r²SCAN+rVV10, against HSE06's band edges gives carbon at an interstitial site (C_i) in Sn3WO6 [C2/c, monoclinic] a donor level below the CBM of 1.28 eV, an acceptor level position above Ev of 1.39 eV and a deepest defect level measured from the nearest band edge of 1.28 eV.
r²SCAN, against HSE06's band edges gives a gallium substitutional on titanium (Ga_Ti) in TiV2O7 [Pa-3, cubic] a donor level below the CBM of 2.53 eV, an acceptor level position above Ev of 0.90 eV, a deepest defect level measured from the nearest band edge of 0.90 eV, a defect luminescence band maximum of 2.03 eV and a defect capture barrier Eb (classical) of 1.36 eV.
r²SCAN, against HSE06's band edges gives interstitial O in wurtzite BeO [P63mc] a donor level below the CBM of 8.25 eV, an acceptor level position above Ev of 5.71 eV and a deepest defect level measured from the nearest band edge of 3.87 eV.
a hydrogen-like model (on r²SCAN's band mass) predicts that sodium at an interstitial site (Na_i) in AgHg2GaS4 [I-42m, tetragonal] (remark: a hydrogen-like estimate) has a donor level below the CBM of 0.01 eV and a deepest defect level measured from the nearest band edge of 0.01 eV.